Simulation summary

We ran GGA-PBEsol on MnP-type VS and found that its formation energy from the elements is -1.05 eV/atom. As measured, VS (B8, P63/mmc) has a formation enthalpy of -188 kJ/mol (298 K).
We ran GGA-PBEsol on beta-ZrMo2O8 and found that its formation energy from the elements is -2.40 eV/atom.
When Pb3ZnSTe3 [Amm2, orthorhombic] is calculated with WC, the formation energy from the elements is -0.35 eV/atom.
We ran GGA-PBEsol on Ba4Pt4Ga6SnPb [P1, triclinic] and found that its formation energy from the elements is -0.70 eV/atom.
We ran r²SCAN on Ba4SiGe [R-3m, rhombohedral] and found that its formation energy from the elements is -0.51 eV/atom.
We ran GGA-PBEsol on YAu2In [P63/mmc] and found that its formation energy from the elements is -0.73 eV/atom.
We ran HSE on LaYZn2In2 [P-3m1, trigonal] (remark: doubtful: it includes the strain energy of another functional's geometry) and found that its formation energy from the elements is -0.57 eV/atom.
We ran GGA-PBEsol on BaInTeO6 [P312, trigonal] and found that its formation energy from the elements is -1.58 eV/atom.
When MgY2Zn2Cd2 [C2/m, monoclinic] is calculated with GGA-PBEsol, the formation energy from the elements is -0.32 eV/atom.
When Hf2PdH2 [I4/mmm, tetragonal] is calculated with r²SCAN, the formation energy from the elements is -0.55 eV/atom.
When Ca3Ag2Ge4 [C2/m, monoclinic] is calculated with DFT-LDA (remark: doubtful: it includes the strain energy of another functional's geometry), the formation energy from the elements is -0.54 eV/atom.
When HfTi3Ir2Al16 [I4mm, tetragonal] is calculated with HSE, the formation energy from the elements is -0.55 eV/atom.
We ran SevenNet-0+D3(BJ) (machine-learned potential) on YCuSTe [P21/c, monoclinic] and found that its formation energy from the elements is -1.25 eV/atom.
We ran r2SCAN+rVV10 on MnAg3Se4 [I-42m, tetragonal] (remark: doubtful: it includes the strain energy of another functional's geometry) and found that its formation energy from the elements is -0.18 eV/atom.
We ran MACE-MPA-0 (machine-learned potential) on CrFePd5Pt [Amm2, orthorhombic] and found that its formation energy from the elements is -0.13 eV/atom.
We ran PET-OMat-S (machine-learned potential) on Mg3CdAsSe2I [P1] and found that its formation energy from the elements is -0.85 eV/atom.
We ran PET-MAD-S 1.6 (machine-learned potential) on Hf4ZrBN4 [I4/m] and found that its formation energy from the elements is -1.73 eV/atom.
When HfTi5Ga6 [Immm, orthorhombic] is calculated with GGA-PBEsol, the formation energy from the elements is -0.51 eV/atom.
We ran r2SCAN+D3(BJ) on MgGeO3 [P21/m] and found that its formation energy from the elements is -2.37 eV/atom. Experiment gives MgGeO3 (phase not stated) a formation enthalpy of -2.5046 eV/atom (298 K).
We ran HSE on LuAg5 [C2/m, monoclinic] and found that its formation energy from the elements is -0.11 eV/atom.
We ran HSE on Hf2WGa3 [R-3m, rhombohedral] and found that its formation energy from the elements is -0.37 eV/atom.
We ran AM05 on Sn3Ge2 [Imm2] (remark: doubtful: it includes the strain energy of another functional's geometry) and found that its formation energy from the elements is 0.04 eV/atom.
We ran MACE-MPA-0 (machine-learned potential) on Sn4Ge6S2Te7Se [Pm, monoclinic] and found that its formation energy from the elements is -0.20 eV/atom.
We ran GGA-PBEsol on Hf8InGa3C4 [Imm2, orthorhombic] and found that its formation energy from the elements is -0.81 eV/atom.